RaLaFeO4 [I4mm]; r2SCAN+U shifted to the HSE06 gap; refractive index at 589 nm (across c): 2.16; refractive index at 589 nm (along c): 2.19
MgFe3B2 [P6422]; r²SCAN; mean Bader charge (Mg): 1.61 e; mean Bader charge (Fe): -0.03 e; mean Bader charge (B): -0.76 e
Ni2GaSeS2 [P1]; r2SCAN shifted to the HSE06 gap; refractive index at 589 nm (at 23° from a): 3.10; refractive index at 589 nm (at 51° from b): 3.73; refractive index at 589 nm (at 14° from c): 4.29
trigonal Ir1 Mg1 O6 Sr1 [P312]; r²SCAN; quadrupole coupling size (Mg): 1.26 MHz; highest NQR line (Mg): 0.379 MHz; field gradient Vzz (O): -6.79 ×10²¹ V/m²; field gradient's asymmetry (O): 0.74; quadrupole coupling size (O): 4.20 MHz; highest NQR line (O): 1.16 MHz
orthorhombic Ga1 Pd1 Sm1 [Pnma]; r²SCAN; elastic constant (C11): 122 GPa; elastic constant (C12): 63.3 GPa; elastic constant (C13): 76.2 GPa; elastic constant (C22): 158 GPa; elastic constant (C23): 95.6 GPa; elastic constant (C33): 137 GPa
trigonal Cl6 K1 Na1 Pa1 [P-31c]; r2SCAN+rVV10; site moments (Pa): 0.93 μB
tetragonal Cu2 Gd1 Nd1 O2 S2 [P4mm]; r²SCAN; nearest neighbours (Gd–O): 2.26 Å; nearest neighbours (Nd–O): 2.32 Å; nearest neighbours (Cu–S): 2.38 Å
orthorhombic Ba3 C2 N4 [Immm]; r²SCAN; shear modulus: 26.3 GPa; Young's modulus: 65.5 GPa; Poisson ratio: 0.24; density: 4.75 g/cm³; hydrostatic bulk modulus: 42.6 GPa; universal anisotropy index: 0.12
triclinic C30H28CuN8O6S2 [P-1]; r2SCAN+rVV10 shifted to the HSE06 gap; refractive index at long wavelengths: 1.81; electronic permittivity: 3.27; refractive index at 589 nm: 1.87; birefringence at long wavelengths: 0.347; birefringence at 589 nm: 0.403; onset of direct absorption at 1 per μm: 2.89 eV
orthorhombic Cl6 Ra2 Sr1 [Immm]; r2SCAN+rVV10; energy above hull: 28 meV/atom; cohesive energy: 4.39 eV/atom; density: 4.27 g/cm³; formation energy with spin-orbit coupling: -2.929 eV/atom
tetragonal ordered Cr2Ga0.5Al0.5 [P4/mmm]; r²SCAN; elastic constant (C11): 226 GPa; elastic constant (C12): 67.5 GPa; elastic constant (C13): 47.9 GPa; elastic constant (C33): 182 GPa; elastic constant (C44): 134 GPa; elastic constant (C66): 135 GPa
orthorhombic Co5 Mn6 Ru1 [Immm]; r²SCAN; bulk modulus: 201 GPa
tetragonal Hf2 Ru3 Sc1 [P4/mmm]; r²SCAN; interband ε2 (3 eV): 16; interband ε2 (5 eV): 15
orthorhombic Co1 O4 Pd1 [Imm2]; r2SCAN+U; nearest neighbours (Co–O): 1.86 Å; nearest neighbours (Pd–O): 1.93 Å
triclinic C11H13N5O4S [P-1]; r2SCAN+rVV10; nearest neighbours (H–N): 1.01 Å; nearest neighbours (C–H): 1.08 Å; nearest neighbours (C–O): 1.32 Å; nearest neighbours (C–N): 1.33 Å; nearest neighbours (C–C): 1.37 Å; nearest neighbours (O–S): 1.44 Å
CrB [Cmcm]; r²SCAN; unscreened plasma energy of free electrons: 3.58 eV; lowest plasmon: 10.53 eV; plasmonic quality −ε1/ε2 at 633 nm: 0.21; sunlight absorbed by an opaque piece: 39 %; daylight through a 10 nm film: 28 %; mean interband ε2 from 800 to 2500 nm: 55
orthorhombic La5 Sr1 Zn6 [Cmmm]; r²SCAN; plasma frequency: 3.28 eV; rms Fermi velocity: 3.45 ×10⁵ m/s; resistivity times mean free path: 18.2 ×10⁻¹⁶ Ω m²; lowest plasma frequency: 3.18 eV; highest plasma frequency: 3.45 eV; resistivity times mean free path along best axis: 16.9 ×10⁻¹⁶ Ω m²
Y3Pd2Ga3Ge [P-62m]; r²SCAN; permittivity at 633 nm (ε1): -4.6; permittivity at 633 nm (ε2): 25
FeSeS [P2/m]; r²SCAN; bulk modulus: 136 GPa
monoclinic O2 S2 Tl2 U1 [C2/m]; r2SCAN + SOC; valence spin splitting: 0.00 meV; valence spin splitting coefficient α: 0.00 eV Å; conduction spin splitting: 0.00 meV; conduction spin splitting coefficient α: 0.00 eV Å
HfTaN3 [Pnma]; r²SCAN; electrons per atom (filled shells, Hf 5d): 2.0; band centre from the valence band top (filled shells, Hf 5d): -4.16 eV; electrons per atom (filled shells, Ta 5d): 2.6; band centre from the valence band top (filled shells, Ta 5d): -4.40 eV; electrons per atom (filled shells, N 2p): 4.1; band centre from the valence band top (filled shells, N 2p): -3.58 eV
tetragonal In1 Mg1 Sn6 [P4/mmm]; r²SCAN; width of hyperbolic range: 0.00 eV; mean interband ε2 from 800 to 2500 nm: 91
monoclinic K1 Na3 Pa2 Se6 [C2/m]; r2SCAN+rVV10; formation energy: -1.5 eV/atom
tetragonal Ca2 Ga7 Pd1 [P-4m2]; r²SCAN; quadrupole coupling size (Pd): 37.8 MHz; highest NQR line (Pd): 11.3 MHz